Simulation summary

According to PET-OMat-S (machine-learned potential), cubic AgCd3Ca4 in Im-3m has an aggregate shear-wave velocity V_S of 1.865 km s⁻¹ and a θ_D^el of 204.0 K.